Computed values

[r²SCAN+rVV10] GaGeBi2 in P-3m1: mass per unit volume = 7.26 g/cm³, ΔE vs. competing phases = 202 meV per atom, cohesive energy = 2.84 eV atom⁻¹, N(EF) = 0.24 per eV per atom
[r2SCAN] KCr3MnH12 in No. 1: mass per unit volume = 2.42 g/cm³, ΔE vs. competing phases = 26 meV per atom, cohesive energy = 2.56 eV atom⁻¹
[PBEsol] NiAl5Si2P8 in I-4m2: net magnetization = 0.00 μB per atom
[r2SCAN] Ti3Mo in No. 166: net magnetization = 0.69 μB per atom